First-principles data

Crystal  Functional  Remark  Thermochemical threshold energy at 0 K [eV]
the gas-phase dissociative electron attachment e⁻ + Sc(SiMe3)Cl2 → Sc(SiMe3)Cl + Cl⁻  r2SCAN-D4//ωB97X-D3(BJ)  not checked against measurements  1.71
gas-phase ion-pair formation e⁻ + IrCp(CO)(PF3) → IrCp(CO)⁺ + PF3⁻ + e⁻  r2SCAN-D4//ωB97X-D3(BJ)  not checked against measurements  10.25
gas-phase dissociative electron attachment e⁻ + SnCl2(NEt2) → SnCl(NEt2) + Cl⁻  PBE0-D3(BJ)//ωB97X-D3(BJ)  not checked against measurements  -1.17
Cl⁻ + MnO3⁺ (rearranged) ion-pair channel of gas-phase MnO3Cl under electron impact  r2SCAN-D4//ωB97X-D3(BJ)  not checked against measurements; the double hybrid and the other functionals disagree  10.62